Compound, Space group, Theory, Result
MnGeCl4, C2/m, r²SCAN+U+rVV10 shifted to the HSE06 gap, refractive index at 589 nm (nearly perpendicular to the bc plane) 2.03; refractive index at 589 nm (along b) 2.12; refractive index at 589 nm (at 4° from c) 2.16
SrSAt, "C2/m, monoclinic", r²SCAN+rVV10 shifted to the HSE06 gap, refractive index at 589 nm (along b) 2.06; refractive index at 589 nm (at 37° from a) 2.06; refractive index at 589 nm (at 23° from c) 2.46
La₂AuAs₂O, "C2/m, monoclinic", r²SCAN shifted to the HSE06 gap, refractive index at 589 nm (nearly perpendicular to the bc plane) 3.57; refractive index at 589 nm (along b) 4.06; refractive index at 589 nm (at 9° from c) 4.26
CsRb₂SbSe₄, "I4̄, tetragonal", r²SCAN+rVV10 shifted to the HSE06 gap, refractive index at 589 nm (across c) 2.10; refractive index at 589 nm (along c) 2.07